Computed values

1. single Ni atom adsorbed on free-standing monolayer 2H-WSe2 under −2% biaxial strain: hybrid DFT (HSE06) (remark: not checked against measurements) binding energy of the free neutral atom to the sheet (positive if bound) 1.23 eV
2. ordered In0.25Al0.75As (space group P-43m, cubic), zirconium atom occupying an aluminum lattice site (Zr(Al)), ordered alloy: DD-RSH-CAM (remark: less sure for a partly filled d or f shell; a lower state may be missing; this method missed its lab check) donor level (+1/0) above E_v 1.38 eV, donor ionization energy (+1/0) 0.88 eV
3. SnO2 glass, reaction Sn-O + H2O → Sn-OH + H-O of one molecule with one Sn-O bond, attack on Sn bonded to 6 O, cleaving one typical 2.05 Å bond to O that links 3 Sn, at 102° and 130° to that bond: r2SCAN+rVV10 (remark: barely checked against measurements; a learned potential made the glass; other bonds change too; probably about 0.2 eV too low, to judge by coupled cluster on molecules; the search is unsure in glasses with a metal; the attacked bond doesn't fully break; includes a lasting rearrangement of the glass) relative TS energy ΔE_TS (w.r.t. the gas-phase reactant and guest-free glass) 1.40 eV
4. tetragonal SrTiO3, chromium atom occupying a titanium lattice site (Cr(Ti)), spin-polarized, total moment 0 μB at charge state +2 and 1 μB at charge state +1: DD-r2SCAN (remark: the same atoms are lower as another defect; a lower electronic state was found; depends on the cell's size; may include a distortion of the host itself; such values missed their lab check) vertical optical emission energy, conduction band to defect, charge +2 before capture 2.08 eV, E_abs for hole photoemission to the valence band from q = +2 (vertical) 1.67 eV